Simulation summary

With v2-sregTM, we obtain for the (100) surface of SrAu2Al2 in I4/mmm (8.6 Å film) a density of states within about 0.2 eV of the Fermi level of 0.622 states/eV per atom. With HSE06, we obtain for Ti4RuAg in P4/mmm a density of states within about 0.2 eV of the Fermi level of 0.394 states/eV per atom. Calculations on the (010) surface plane of CoAl$_{2}$Si$_{2}$ in No. 12 (3.7 Å film) with HSE06 yield a density of states within about 0.2 eV of the Fermi level of 0.293 states/eV per atom. Calculations on a film, in (100) orientation, of BaPdInSn$_{2}$ (about 10 Å thick (on the ordered crystal's own axes), with Ga for the outermost In) with r2SCAN yield a density of states within about 0.2 eV of the Fermi level of 0.574 states/eV per atom.